* CsKAs2P (space group Fmmm), Pb substituting for As, 1 in 12: r²SCAN total spin magnetic moment of the cell 1 μB, highest spin moment of any atom 0.127 μB
* CuNi2GeO6 (space group R3), neutral O vacancy defect (site 2 of 2), cell size N_atoms = 40: HSE06 total spin magnetic moment of the cell 14 μB, highest spin moment of any atom 1.646 μB